wurtzite Al0.75Sc0.25N with Ca on 4.17% of the cation sites and Zr on 4.17% of the cation sites, stress-free, one quasi-random Al32Sc12Zr2Ca2N48 cell, single domain | r2SCAN meta-GGA (remark: not checked against measurements) | elastic constant C11: 297 GPa | elastic constant C12: 144 GPa | elastic constant C13: 126 GPa | elastic constant C33: 228 GPa | elastic constant C44: 96 GPa